DFT results

compound; symmetry; system; method; remark; result
bilayer PtSe₂ (antiparallel, midway between AbC AcB and AbC BaC); -; under a vertical pressure of 8 GPa, sites lettered from the bottom, anions in capitals; LDA; not checked against measurements; "enthalpy relative to the AbC AcB stacking configuration 102.70 meV per unit cell; interlayer spacing d (between the facing atomic planes) 2.342 angstrom"
Ti-N bond breaking at the oxidized surface of titanium nitride (modeled by the cluster Ti(OH)₃-NH₂) by an aqueous F⁻ etchant; -; 3 further explicit waters, etchant at 1 mol/L, a path on which the metal first binds the new group; PBE0-D3(BJ)/SMD//B3LYP-D4; "this method missed its lab check; the change with temperature is unreliable; the metal has fewer neighbors than in many solids, so may react far more easily than its film; the metal may hold too few waters; ωB97M-V's barriers on metals are below measured ones"; decadic logarithm of the Eyring–Polanyi rate per bond in s⁻¹ at 80 °C with etchant at 1 mol dm⁻³ 7.4
Al on Ga's site with added F near the interface of amorphous SiO2 on amorphous InGaZnO4 (model 2); -; 2.3 Å into the amorphous InGaZnO4 from interface 1; HSE06; "one site in one model; the passivant doesn't stay bonded at the defect; this method missed its lab check"; isotropic hyperfine coupling constant A_iso of the 17O nucleus with the most spin density, charge state 0 -55.9 MHz
p(2×2) asymmetric-dimer structure of clean Si₀.₅Ge₀.₅(100); -; reaction B2H6 → B2H5* + H*, 1.22 nm² cell, gas at 10 Pa; transition-state theory on r²SCAN+rVV10; "this method missed its lab check on sticking probabilities; a by-product's leaving isn't counted; a lower path may exist; one random arrangement of the alloy; other bonds change too; the product can fall back, so it assumes a further step that takes 1 s"; "log10 of the net turnover frequency in s⁻¹ at 150 °C, neglecting competing reactions 3.7; log10 of the net turnover frequency in s⁻¹ at 250 °C, neglecting competing reactions 1.8; log10 of the net turnover frequency in s⁻¹ at 350 °C, neglecting competing reactions -0.2; log10 of the net turnover frequency in s⁻¹ at 450 °C, neglecting competing reactions -1.7"
CHNH₂* → NH₂* + CH* on the Si-terminated C49-TiSi₂(021) surface (a < c < b); -; -; RPBE//rev-vdW-DF2; not checked against measurements; energy change of the surface reaction, each species adsorbed on its own -1.57 eV
C; Fd-3m; O on C's site, neutral, 2 unpaired electrons, 1e20 defects/cm³, 300 K, relaxation-time approximation; r²SCAN + T-matrix and Boltzmann transport; "this method missed its lab check; leaves out scattering by the defect's spin or reorientation"; "phonon frequency at 50% cumulative lattice thermal conductivity 6.2 THz; phonon mean free path at 50% cumulative thermal conductivity 1300 nm"
organosilicate glass (SiCOH) with two methyl groups to three Si (modelled as Si27C18O45H54); -; one CO2 molecule; r²SCAN+rVV10; "not checked against measurements; the glass is a bond-switching model; in some cells one of the path's saddles is unconfirmed, so the barrier may be too low, or a lower path may be missing, or what the saddle joins is unconfirmed, or the top is approximate, as no saddle converged"; "median permeation activation energy EP (5 cells, maximum along the most favorable pathway through the glass, measured from the free gas) -0.03 eV; permeation barrier including zero-point energy, from the gas phase to the top of the easiest path through the glass (median over 5 cells) 0.00 eV; activation energy for diffusion, from the most stable site to the top of the easiest path through the glass (median of 5 cells) 0.38 eV; zero-point-corrected migration barrier (maximum along the most favorable pathway through the glass, referenced to the deepest site, median of 5 simulation cells) 0.38 eV"
near-interfacial H_i defect in an a-Al₂O₃/a-In₃GaZn₂O₈ stack; -; 3.6 Å into the amorphous In3GaZn2O8 from interface 2, bonded to 1 O at charge +1, bonded to 1 In + 1 Zn at charge -1, Fermi level at the VBM of amorphous In3GaZn2O8, against H2 molecules; r²SCAN; "one site in one model; not checked against measurements"; "defect formation energy in charge state +1 -2.11 eV; defect formation energy in charge state -1 2.07 eV"
Ag_Pd in free-standing monolayer penta-PdSe₂; -; -; dielectric-dependent range-separated hybrid r²SCAN; -; "stable charge state at midgap Fermi level 0.00 e; highest stable charge state 1 e; lowest stable charge state -1 e"
near-interface H interstitial at Al₂O₃ on GaN(0001); -; 5.1 Å into the amorphous Al2O3 from interface 1, the Ga face, (0001), of GaN against Al2O3, bonded to 1 O at charge +1, bonded to 1 Al at charge -1; TASK; "one site in one model; one charge is only metastable; includes a wider rearrangement of the stack; the H stays a proton, with its electrons on the stack's own atoms; the same calculation in HSE06 missed its lab check"; energy of the +1/0 transition level relative to the valence-band edge of GaN 4.65 eV
α-gallium mononitride; -; Hᵢ-V_Ga, net spin 2 μB at charge 0 and 1 μB at charge -1; r²SCAN; the spin is unsure; "ΔQ in the one-dimensional configuration coordinate diagram (0/-1) 1.54 amu^½ Å; largest atomic displacement between the 0 and -1 charge states 0.08 angstrom"
rhodium monosilicide (RhSi); Pnma; vacancies created by randomly removing Rh atoms, 6.0 per 100 lattice sites, or 12% of the Rh sites, atoms at rest, averaged over directions; r²SCAN + Kubo-Greenwood on PBEsol geometries; "not checked against measurements; the true value may be far higher, owing to localization; the host has few or slow carriers, so it may be off severalfold"; "residual (zero-temperature) resistivity 335 μΩ-cm; residual electrical resistivity normalized by defect concentration 56 μΩ cm per % of sites"
MgF₂(110); -; ligand transfer F* + SiHCl(CH3)2 → Cl* + SiHF(CH3)2, which hands Cl to a top Mg atom (originally bonded to 5 F), 1.58 nm² cell; ωB97M-V//r²SCAN+rVV10; "r2SCAN+rVV10 missed its lab check on barriers; the ligand ends on another atom"; overall activation barrier including product desorption (maximum energy increase from any state to a subsequent one) 0.93 eV
oxygen vacancy (V_O) in amorphous indium gallium zinc oxide with In:Ga:Zn = 5:1:6; -; 162-atom sample no. 5, Fermi level at the conduction band minimum, against ½O2; HSE06; "a learned potential made the glass; not checked against measurements"; combined formation (lowest) and long-range migration energy, E_f + Eb, in the +2 charge state 3.14 eV
cobalt disilicide (CoSi₂); Fm3̄m; freestanding 0.61 nm thick membrane with (111) surface orientation, made, 6 atomic layers, both faces Si-terminated and cut 0.77 Å above the next Co layer, with 8.2 Cl atoms/nm² adsorbed in an ordered layer on the top face; RPBE on rescaled r²SCAN geometries; -; N(EF) per atom of the conductor 0.251 states/(eV atom)
AuAl; P2₁/m; r2SCAN structure, axes b < a < c; PBEsol; -; resistivity scaling figure of merit ρλ (constant-λ approximation, from orientation-averaged σ) 13.2 ×10⁻¹⁶ Ω m²
gas-phase ion-pair formation e⁻ + GeF4(OMe2) → GeF3(OMe2)⁺ + F⁻ + e⁻; -; -; B2GP-PLYP-D3(BJ)//ωB97X-D3(BJ); not checked against measurements; 0 K thermochemical threshold energy 8.80 eV
alpha-quartz silicon(IV) oxide; -; V_O-Ge_Si, charge -1, spin 1/2, about C1 symmetry, nucleus: Ge with 3 O at 1.84 to 1.87 Å and 1 Si at 2.62 Å, part of the defect and with the most spin; PBEsol on HSE06 geometries; a lower, rearranged state exists; "⁷³Ge NQCC (eQV_zz/h) 48.4 MHz; spin density integrated over the atom's Voronoi cell 0.324 electrons"
acac/Rh(211); -; 1.78 nm² cell, acac: acetylacetonate; optB88-vdW//rev-vdW-DF2; "not checked against measurements; a forced packing, past saturation"; integral formation energy per adsorbate at 4.5 nm⁻² coverage, vs. CH₄(g), H₂O(g) and H₂(g) 4.69 eV
Al₂La; Fd3̄m; La_Al-V_Al pair; PBEsol; not checked against measurements; pair binding energy (Al vacancy and La on Al's site, isolated defects minus complex) 0.77 eV
amorphous Si2N2O; -; reaction Si-O + HF → Si-F + H-O of one molecule with one Si-O bond, at one 1.61 Å bond picked as typical, with the attacked Si bonded to 3 O and 1 N, and the leaving O to 2 Si at an angle of 122° to the bond; rev-vdW-DF2 on r²SCAN+rVV10 geometries; "barely checked against measurements; a learned potential made the glass; other bonds change too; probably about 0.2 eV too low, to judge by coupled cluster on molecules; the highest of 2 saddles; the attacked bond doesn't fully break"; "TS energy (relative to the isolated molecule and bare glass) 1.36 eV; energy barrier relative to the most stable pre-reaction complex at the bond 1.65 eV"
Al–I pair (neutral atoms, isolated); -; lowest electronic state found, positive if the I end is positive; scalar-relativistic r²SCAN; -; "electric dipole moment at an internuclear distance of 0.25 Å 2.11 D; electric dipole moment at an internuclear distance of 0.3 Å -0.55 D; electric dipole moment at an internuclear distance of 0.35 Å -1.14 D; electric dipole moment at an internuclear distance of 0.4 Å -2.40 D; electric dipole moment at an internuclear distance of 0.45 Å -1.54 D; electric dipole moment at an internuclear distance of 0.5 Å -0.44 D"
amorphous In-Ga oxide (In:Ga = 1:1); -; "O atom (bonded to 1 In and 2 Ga; to 2 In and 2 Ga without the defect; 2.99 Å from the defect) at interstitial H (charge -1; as a hydroxyl; nearest metals Ga at 2.4 Å, Ga at 2.5 Å, Ga at 2.5 Å, Ga at 2.8 Å and In at 2.9 Å)"; LAK on r²SCAN geometries; "such values missed their lab check; a learned potential made the glass; it may ionize in a larger cell; metals trap two of the electrons, and in HSE06 such forms are almost never as stable as charge +1; includes a lasting rearrangement of the glass"; ¹⁷O quadrupolar coupling constant C_Q 4.38 MHz
gas-phase dissociative ionization e⁻ + W(NtBu)2(NMe2) → W(NtBu)2 + NMe2⁺ + 2 e⁻; -; -; r²SCAN-D4//ωB97X-D3(BJ); "not checked against measurements; a ground state's spin is unsure; the ion is taken intact, though it has a lower isomer"; 0 K thermochemical threshold energy 12.48 eV